Computed values

compound; symmetry; theory; result
Mn2FeCo2IrAl2; P-4m2; r2SCAN + spin-orbit coupling; "m_orb(Mn) for M ∥ c 0.040 μB; m_orb(Ir) for M ∥ c -0.021 μB; μ_orb of Mn (spins ∥ a) 0.042 μB"
rhombohedral GdO₂Sc; R-3m; r2SCAN + spin-orbit coupling; "m_orb(Gd) for M ∥ c 0.019 μB; μ_orb of Gd (spins ∥ a) 0.011 μB"
monoclinic IrPt₈V₂; C2/m; r2SCAN + spin-orbit coupling; "V orbital moment for magnetization along [1 0 −0.14] 0.066 μB; Ir orbital moment for magnetization along [1 0 −0.14] 0.051 μB; μ_orb of V (spins ∥ b) 0.073 μB; μ_orb of Ir (spins ∥ b) 0.019 μB"
FeNbTe2; P21/c; r2SCAN + spin-orbit coupling; "Fe orbital moment for magnetization along [1 0 0.21] 0.077 μB; Nb orbital moment for magnetization along [1 0 0.21] 0.007 μB; μ_orb of Nb (spins ∥ b) 0.000 μB"
FeCo7; Fmmm; r2SCAN + spin-orbit coupling; "μ_orb of Fe (spins ∥ a) 0.056 μB; m_orb(Fe) for M ∥ c 0.057 μB"
HfMn6Ge6; P6/mmm; r2SCAN + spin-orbit coupling; "m_orb(Mn) for M ∥ c 0.026 μB; μ_orb of Mn (spins ∥ a) 0.022 μB"
CrCoNi3; P21/m; r2SCAN + spin-orbit coupling; Co orbital moment for magnetization along [1 0 0.07] 0.078 μB
CaCr(PO4)2; C2/m; r2SCAN + spin-orbit coupling; "Cr orbital moment for magnetization along [1 0 0.84] -0.047 μB; Cr orbital moment for magnetization along [2 0 −3] -0.028 μB"
hexagonal B₄CrTa; P6/mmm; r2SCAN + spin-orbit coupling; "m_orb(Cr) for M ∥ c 0.032 μB; μ_orb of Cr (spins ∥ a) 0.007 μB"
LiTiTe2; P-3m1; r2SCAN + spin-orbit coupling; "m_orb(Ti) for M ∥ c -0.036 μB; m_orb(Te) for M ∥ c 0.015 μB; μ_orb of Te (spins ∥ a) 0.010 μB"
rhombohedral CrSe₂; R3m; r2SCAN + spin-orbit coupling; "Cr orbital moment for magnetization along [−0.05 −0.05 1] 0.001 μB; Cr orbital moment for magnetization along [1 0.55 0] 0.013 μB"
tetragonal CoCrTi₂; P4/mmm; r2SCAN + spin-orbit coupling; "m_orb(Ti) for M ∥ c -0.012 μB; m_orb(Cr) for M ∥ c -0.005 μB; μ_orb of Cr (spins ∥ a) -0.006 μB"